r2SCAN gives the (100) Ta2RuPt surface in I4/mmm, tetragonal (thickness t = 4.0 Å) a density of states N(E) averaged over approximately EF ± 0.2 eV of 1.057 states/eV per atom.